r²SCAN run on monoclinic cesium thallium indium telluride Cs2TlInTe2 (space group #6), 2/2 superlattice finished: mean electronic relative permittivity = 6.275, long-wavelength refractive index (mean over directions) = 2.505